{"compound": "amorphous InGaZnO4 of low density (4.75 g/cm³)", "system": "O atom (bonded to 2 Ga and 1 Zn at 1.85 to 1.93 Å), defect-free, quenched sample 1", "method": "HSE06 on r2SCAN geometries", "remark": "such values missed their lab check; a learned potential made the glass", "¹⁷O C_Q [MHz]": 4.66}